crystal; space group; system; theory; remark; result
Se-site I in free-standing InSe single layer; -; -; r2SCAN+rVV10 with spin–orbit coupling; "a shallow level, mostly set by the cell's size; depends on the cell's size; such values missed their lab check"; "donor level (+1/0) above Ev 1.68 eV; donor level (+1/0) below Ec 0.36 eV; defect level ε(+1/0) with respect to the vacuum level -4.56 eV"
amorphous indium gallium zinc oxide with an atomic ratio of In:Ga:Zn = 2:1:3; -; "O atom (bonded to 2 In, 1 Ga and 1 Zn; to 1 In, 1 Ga and 2 Zn without the defect; 2.72 Å from the defect) at an O vacancy holding one H (charge -1; as H on metal; the missing O was bonded to 2 In and 2 Zn; nearest metals Zn at 1.9 Å, In at 1.9 Å, Zn at 2.3 Å, In at 2.6 Å and Zn at 3.7 Å)"; DFT (r2SCAN); "such values missed their lab check; a learned potential made the glass; it may ionize in a larger cell; metals trap two of the electrons, and in HSE06 such forms are almost never as stable as charge +1"; "electric quadrupole coupling constant C_Q of the O-17 nucleus 3.83 MHz; asymmetry ηQ of the quadrupole coupling tensor 0.60"
the reaction (MeCp)* → cyclo[C(CH2)CHCHCHCH]* + H* on Pt(111); -; -; RPBE//rev-vdW-DF2; not checked against measurements; reaction energy relative to isolated adsorbed species, without coadsorbate interactions -0.11 eV
gas-phase reaction Zn(CH2Ph)Cl → ZnCl + CH2Ph; -; -; ωB97M-V//PBE0-D3(BJ); this method missed its lab check; "bond dissociation energy at 298 K (as an enthalpy) 255.5 kJ mol⁻¹; ΔG_rxn at 298 K and 1 bar 208 kJ mol⁻¹; ΔG_rxn at 500 K and 1 bar 174 kJ mol⁻¹; ΔG_rxn at 700 K and 1 bar 139 kJ mol⁻¹"
α-quartz O2Si; P3221; Sn-F pair (Sn(Si)–F(i)), charge 0, spin 1/2, about C1 symmetry, nucleus: Sn with 4 O at 1.90 to 2.07 Å and 1 F at 2.02 Å, part of the defect, 2.07 Å from the atom with the most spin; PBEsol on HSE06 geometries; "HSE06, which gave the structure, may spread the hole too far; the isotropic part lacks core polarization"; "a_iso(¹¹⁹Sn) 171 MHz; anisotropic ¹¹⁹Sn hyperfine coupling constant b (A∥ = a + 2b) 6.39 MHz"
dissociation of adsorbed CH3CH2I into adsorbed CH2CH2I and H on CH3-precovered Ru(0001) (5.9 CH3 per nm²); -; cell cross-section 1.02 nm^2; r2SCAN+rVV10//rev-vdW-DF2; "not checked against measurements; an adsorbed state may be short-lived"; reaction energy relative to isolated adsorbed species, without coadsorbate interactions 0.14 eV
diffusion of the Ge interstitial or interstitialcy in bulk diamond-cubic Si; -; charge state 0; DFT (r2SCAN); not checked against measurements; barrier to migration 0.46 eV
tetragonal CaRh2Si2; I4/mmm; r2SCAN lattice parameters and atomic positions; r2SCAN + Boltzmann transport with a constant mean free path; "this method missed its lab check; the mean Hall coefficient's sign depends on the scattering that is assumed; the bands' parts of the mean Hall coefficient nearly cancel, so unequal scattering could change even its sign"; "ordinary Hall coefficient for B ∥ a and ωcτ ≪ 1 at 295 K (RH < 0 for electrons) 2.06 ×10⁻¹⁰ m³/C; ordinary weak-field Hall coefficient at 295 K with the field along the c axis (negative for electron-like carriers) -4.18 ×10⁻¹⁰ m³/C; 295 K ordinary Hall coeff. (low field, avg. over directions, − for electrons, + for holes) -0.020 ×10⁻¹⁰ m³/C"